{"formula": "Rh", "sg": "Fm-3m", "case": "Cd dissolved", "xc": "optB86b-vdW on r2SCAN geometries", "remark": "the same calculation in r2SCAN missed its lab check on differences between solutes", "equilibrium activation energy of diffusion by vacancies, from its most stable site [eV]": 3.64}
{"formula": "Hf", "sg": "P6₃/mmc", "case": "Y dissolved", "xc": "PBEsol on r2SCAN geometries", "remark": "the same calculation in r2SCAN missed its lab check on differences between solutes", "equilibrium activation energy of diffusion by vacancies, from its most stable site [eV]": 3.15}
{"formula": "W", "sg": "Pm-3n", "case": "Ag dissolved", "xc": "PBEsol on r2SCAN geometries", "remark": "the same calculation in r2SCAN missed its lab check on differences between solutes", "equilibrium activation energy of diffusion by vacancies, from its most stable site [eV]": 6.48}